Calculated properties

ωB97X-D3(BJ) run on transition state of the gas-phase protolysis Co(EtCp)2 + CH3OH → Co(CH3O)(EtCp) + EtCpH, quartet path; EtCpH: 1-ethylcyclopentadiene finished: Co-C distance (breaking bond) = 2.31 Å, Co-C Mayer bond order (breaking bond) = 0.74, H-O distance (breaking bond) = 1.32 Å, H-O Mayer bond order (breaking bond) = 0.30, Co-O distance (forming bond) = 1.92 Å, Co-O Mayer bond order (forming bond) = 0.52
ωB97X-D3(BJ) run on the gas-phase ligand exchange Co(tmeda)Cl2 + Al(C2H5)3 → Co(tmeda)(C2H5)Cl + Al(C2H5)2Cl, tmeda: tetramethylethylenediamine finished: Co-C distance (new bond in the first product) = 2.00 Å, Co-C Mayer bond order (new bond in the first product) = 0.94, Hirshfeld charge on the Co in the first product = 0.23 e, Al-Cl distance (new bond in the second product) = 2.11 Å, Al-Cl Mayer bond order (new bond in the second product) = 1.14, Hirshfeld charge on the Al in the second product = 0.56 e
ωB97X-D3(BJ) run on gas-phase ligand-exchange TS for Co(CH2CHCH2)(CO)3 + TiCl4 → CoCl(CO)3 + Ti(CH2CHCH2)Cl3, triplet path, step 1 of 2 finished: Co-C distance (bond that the reaction breaks) = 2.03 Å, Co-C Mayer bond order (bond that the reaction breaks) = 0.94, Ti-Cl distance (bond that the reaction breaks) = 2.17 Å, Ti-Cl Mayer bond order (bond that the reaction breaks) = 1.13, Co-Cl distance (bond that the reaction forms) = 3.72 Å, Co-Cl Mayer bond order (bond that the reaction forms) = 0.02